DFT results

When the fourth transition state in the aqueous cleavage of the Si-N bond of Si(NH2)2(OH)-NHSiH3 (a cluster model of silicon nitride) by acid hydrolysis with H3O⁺ (3 further explicit waters, etchant at 1 mol/L, associative path; at this point: 2 H transfers) is calculated with ωB97M-V/SMD//B3LYP-D4, the Wiberg bond index of the Si–N bond to the leaving group is 0.55, the IAO charge on the central Si atom is 1.75 e and the IAO atomic charge on the departing N atom is -1.05 e.